The etch step (*Ge)(*GeH)2Ge• + CHF3(g) → (*Ge)(*GeH)2GeF + CHF2(g) (the dangling bond taking F from CHF3) on H-Ge(110) surface with each top Ge atom singly terminated (1.36 nm² cell) was studied in r²SCAN+rVV10, where its d(Ge–F) of the new bond in the product equals 1.78 Å.